Crystal & Space group & Functional & Remark & Result \\
\hline
Rh4TcO8 & R-3m & r²SCAN & - & shear modulus 19 GPa; Young's modulus E 54 GPa \\
Li2Mn2Te3 & P-3m1 & r2SCAN+rVV10 & - & net magnetization μ₀M with unconstrained spin directions 0.00 T; resultant moment per magnetic site with spin orientations relaxed 0.00 μ_B \\
CuNi2PtO5 & Cmmm & r2SCAN+U & - & formation energy from the elements -0.94 eV atom⁻¹ \\
Ba3TiN3 & P6_3/m & r²SCAN & - & shear modulus 12 GPa; Young's modulus E 31 GPa \\
CoMnO3(OH) & Pm & r2SCAN+rVV10 & - & calculated bandgap energy 0.89 eV \\
MoMn3As3 & Cm & r2SCAN+rVV10 & - & maximum local magnetic moment 3.87 μ_B; net magnetization 0.73 T; modulus of the electron spin polarization P(E_F) 2 %; energy advantage of parallel spin alignment over the best alternative arrangement -26 meV per magnetic atom \\
TaNb3C4 & Cmmm & r2SCAN+DMFT at 600 K with a fixed double counting, paramagnetic & - & DMFT bandgap E_g in the PM phase 0.0 eV; ratio of the DMFT effective mass to the band mass 1.05; DMFT electronic specific heat coefficient per formula unit 6.4 mJ/(mol K²); max. local √⟨m_z²⟩ (DMFT) 1.64 μ_B; maximum single-axis long-lived local moment of the paramagnetic phase from DMFT 0.02 μ_B \\
Na2CrN2 & Ibam & GGA-PBEsol & - & formation energy from the elements -0.41 eV atom⁻¹ \\
ZnTi2GeS6 & Pnma & r2SCAN+rVV10 & - & formation energy from the elements -1.13 eV atom⁻¹ \\
La2FeTe4 & P-1 & r2SCAN+rVV10 & - & maximum local magnetic moment 2.80 μ_B; net magnetization 0.00 T; modulus of the electron spin polarization P(E_F) 0.00 %; energy advantage of parallel spin alignment over the best alternative arrangement -34 meV per magnetic atom \\
La3Mn2Os3O14 & C2 & r2SCAN+U & - & shear modulus 79 GPa; Young's modulus E 204 GPa \\
Ta3VNi8Ga4 & Pm-3m & r²SCAN & - & D_calc 10.97 g cm⁻³; energy above the convex hull of competing phases 37 meV per atom; E_coh per atom 5.17 eV atom⁻¹; electronic density of states at the Fermi level N(E_F) 0.57 per eV per atom \\
LaV2Cu2 & P3m1 & r²SCAN & - & magnetic moment per atom 0.00 Bohr magnetons per atom \\
SbBr & P2_1/m & the RPA on formation and cohesion (on r2SCAN's orbitals) & - & ΔE_f^RPA -0.37 eV atom⁻¹; RPA cohesive energy 2.32 eV atom⁻¹ \\
TiNb4Te2S6 & P-1 & r²SCAN & - & shear modulus 52 GPa; Young's modulus E 128 GPa \\
CeNb2Sb4 & Cmmm & r2SCAN+rVV10 & - & magnetic moment per atom 0.00 Bohr magnetons per atom \\
CaZn2F6 & P-31m & r²SCAN & - & average volume per atom 12.9 Å³ per atom \\
PtO(OH)2 & P2_12_12_1 & r²SCAN & - & D_calc 8.02 g cm⁻³; E_coh per atom 3.89 eV atom⁻¹ \\
Y2Co3 & Cmce & r²SCAN & - & magnetic moment per atom 0.00 Bohr magnetons per atom \\
cobaltous sulfide (CoS) & P4/nmm & r2SCAN+rVV10 & the magnetic order is undecided & maximum local magnetic moment 0.54 μ_B; net magnetization 0.20 T; modulus of the electron spin polarization P(E_F) 40 %; energy advantage of parallel spin alignment over the best alternative arrangement 0.0 meV per magnetic atom \\
magnesium carbodiimide (MgCN2) & I-42d & HSE & - & calculated smallest direct band-gap energy E_g,dir 5.78 eV \\
Sc3AsSe6 & C2 & r2SCAN+rVV10 & - & average volume per atom 24.5 Å³ per atom \\
Ba2OI2 & Ibam & HSE & - & calculated smallest direct band-gap energy E_g,dir 4.37 eV; calculated band gap with SOC 3.91 eV \\
Y2ScZrO5N & R3m & r²SCAN & - & average volume per atom 13.8 Å³ per atom \\